Calculated properties

Ce1 O5 Th1 Yb3 [R3m, rhombohedral] was studied in r2SCAN+U (remark: the magnetic order is undecided), where its largest atomic moment equals 0.76 μB, its magnetisation equals 0.02 T and its size of the spin polarisation at Fermi level equals 38 %. CaF2-type nickel disilicide was studied in PBE, where its bulk modulus equals 144 GPa. Within r2SCAN, NiAs-type CrSe [P63/mmc] is found to have a spin polarisation of a current along its best direction of 0.0 %, a largest altermagnetic splitting of 0.00 eV, a mean altermagnetic splitting of 0.000 eV and a lead of the best altermagnetic order over the best other of -218.5 meV per magnetic atom. Within PBE, P12 Rh4 Sr1 [Im-3, cubic] is found to have a density of 5.37 g/cm³, a cohesive energy of 4.55 eV/atom and a states at Fermi level of 0.44 per eV per atom.